DFT results

Q: What does LDA on r2SCAN geometries give for the coherent twin boundary with (112) as the twin plane in V (space group Im$\bar{3}$m) (translated parallel to the fault from the ideal position, compressed 3% perpendicular to it at constant stress, mechanical work included) (remark: not checked against measurements)?
A: The fault energy per unit area is 260 mJ/m².

Q: What does HSE06 on r2SCAN geometries give for the intrinsic stacking fault (ISF) on (111) in AlSb (space group F$\bar{4}$3m) (ε$_∥$ = −2% (biaxial, in-plane, tension positive)) (remark: not checked against measurements)?
A: The fault energy per unit area is 18.1 mJ/m².

Task: estimate the HSE06 on r2SCAN geometries result for the coherent twin boundary with (111) as the twin plane in AlP (space group F$\bar{4}$3m) (twinned by rotation, polarity preserved) (remark: not checked against measurements).
Answer: fault energy per unit area 7.7 mJ/m²

Task: estimate the LDA on r2SCAN geometries result for the (6,2) DSSF on (0001) in SiC (space group P6$_3$mc) (4H, Zhdanov sequence along the outward normal of the Si face) (remark: not checked against measurements).
Answer: fault energy per unit area 18.6 mJ/m²

Q: What does PBEsol on r2SCAN geometries give for the intrinsic stacking fault on (111) in C (space group Fd-3m) (under 3% tensile strain along the plane's normal, counting the work against that constant stress) (remark: not checked against measurements)?
A: The fault energy per unit area is 76.2 mJ/m².

Task: estimate the r2SCAN with an RPA correction result for the intrinsic stacking fault (ISF) on (111) in BN (space group F$\bar{4}$3m).
Answer: fault energy per unit area 214 mJ/m²

Q: What does HSE06 on r2SCAN geometries give for the inversion domain boundary of the type IDB* on (10-10) in ZnO (space group P63mc) (with 2×10²⁰ free holes per cm³) (remark: not checked against measurements; the cell has little or no gap)?
A: The fault energy per unit area is 149 mJ/m².

Task: estimate the PBEsol on r2SCAN geometries result for the APB on (110) in ZnS (space group F$\bar{4}$3m) (translated parallel to the fault from the ideal position, compressed 3% perpendicular to it at constant stress, mechanical work included) (remark: not checked against measurements).
Answer: fault energy per unit area 2363 mJ/m²

Q: What does PBEsol on r2SCAN geometries give for the coherent twin boundary with (111) as the twin plane in Si (space group Fd$\bar{3}$m) (ε$_{zz}$ = +3% (z ∥ plane normal), enthalpy at the corresponding fixed σ$_{zz}$) (remark: not checked against measurements)?
A: The fault energy per unit area is 0.9 mJ/m².

Task: estimate the HSE06 on r2SCAN geometries result for the intrinsic stacking fault (ISF) on (111) in ZnSe (space group F$\bar{4}$3m) (n-type, carrier concentration 10×10²⁰ cm⁻³) (remark: not checked against measurements; the cell has little or no gap).
Answer: fault energy per unit area 20.7 mJ/m²

Q: What does LDA on r2SCAN geometries give for the APB on (112) in CoAl (space group Pm$\bar{3}$m) (1/2[11$\bar{1}$] translation, with the structure then moved off ideal parallel to the fault plane) (remark: the same calculation in r2SCAN missed its lab check)?
A: The fault energy per unit area is 1415 mJ/m².

Task: estimate the DFT (r2SCAN) result for the APB on (110) in GaP (space group F$\bar{4}$3m) (after in-plane rigid-body translation from the ideal structure, 3% tensile strain normal to the plane, including work against the constant stress) (remark: not checked against measurements).
Answer: fault energy per unit area 570 mJ/m²

Task: estimate the LDA on r2SCAN geometries result for the APB on (112) in AlN (space group F$\bar{4}$3m) (after in-plane rigid-body translation from the ideal structure, average of two inequivalent boundaries) (remark: not checked against measurements; the two boundaries charge each other, so it depends on their spacing).
Answer: fault energy per unit area 6227 mJ/m²

Task: estimate the DFT (r2SCAN) result for the extrinsic stacking fault (ESF) on (0001) in Os (space group P6$_3$/mmc) (remark: not checked against measurements).
Answer: fault energy per unit area 1257 mJ/m² and unrelaxed fault energy 1403 mJ/m²

Task: estimate the LDA on r2SCAN geometries result for the I2 stacking fault on (0001) in CdS (space group P63mc) (under 3% tensile strain along the plane's normal, counting the work against that constant stress) (remark: not checked against measurements).
Answer: fault energy per unit area 3.6 mJ/m²

Task: estimate the DFT (r2SCAN) result for the coherent twin boundary with (111) as the twin plane in InAs (space group F$\bar{4}$3m) (rotational twin, free-electron concentration 10×10²⁰ cm⁻³) (remark: not checked against measurements).
Answer: fault energy per unit area 22.7 mJ/m²